Calculated properties

Compound  Space group  System  Method  Result
zinc-blende AlP  F-43m  -  PBEsol, with HSE06's band energies  acoustic-mode share of the resistance to electron transport, to the nearest 5 percent 20 %; τm (electrons) 120 fs; mobility of electrons along the most favourable axis, calculated with full matrix elements 600 cm² V⁻¹ s⁻¹; magnitude of the Seebeck coefficient at an electron concentration of 10¹⁸ cm⁻³ in that model 400 μV K⁻¹; electron density-of-states effective mass (HSE06) 0.74 m0; μ(m*_DOS/m0)^(3/2) for electrons 390 cm² V⁻¹ s⁻¹
NdN (neodymium nitride)  No. 186  -  DFT-r2SCAN  εs 17
Tl3InSb2Te2Se4  No. 10  -  DFT-r2SCAN  modulus of rigidity (G) 13 GPa; Young's modulus 34 GPa
HfZrN2  R-3m  -  DFT-PBEsol  intrinsic resistivity at 300 K 13 μΩ·cm
K2PrSbS4  No. 5  -  DFT-r2SCAN  modulus of rigidity (G) 23 GPa; Young's modulus 57 GPa
(01-12) Ti2V5C4N3 surface  No. 166  -  DFT-r2SCAN  vacuum work function 4.0 eV
LiCu4B10C10N10I5  No. 1  gap: HSE06, wavelength: 589, thickness: 500  r2SCAN+rVV10 with independent particles and HSE06's gap, at long wavelengths  independent-particle refractive index in the long-wavelength limit 2.51; Δn(ω→0) in the IPA 0.953
Li5MgZnAs3  No. 8  -  ensemble Monte Carlo (on r2SCAN's valleys corrected by HSE06)  (v_peak − vd(2E_peak))/v_peak for electrons 16 %; maximum of the electron velocity–field curve 1.04 10⁷ cm/s; electric field to reach 90% of the maximum electron drift velocity 100 kV/cm; Monte Carlo electron mobility along the field 140 cm² V⁻¹ s⁻¹; average energy per electron in an electric field of 100 kV/cm 0.110 eV; transient electron drift velocity averaged over the initial 50 nm at 100 kV/cm 0.91 10⁷ cm/s
Zr2O3S  Pcca  -  DFT-r2SCAN  mass per unit volume 5.84 g/cm^3; cohesive energy of the solid 7.04 eV/atom
Ba3MgTe2S3  No. 4  -  r2SCAN+rVV10  mass per unit volume 4.74 g/cm^3; E_compound − E_competing phases 139 meV/atom; cohesive energy of the solid 4.33 eV/atom
Li5Nb5Rh5Tl2In3  No. 160  -  r2SCAN+rVV10  incompressibility 153 GPa
Mn2Co4GeSi  No. 38  -  phonons alone in PBEsol, with the spins held in order, at 300 K  electron MFP for e-ph scattering ℓe-ph(300 K) 10.9 nm; resistivity due to electron-phonon scattering at 300 K 16.38 μΩ·cm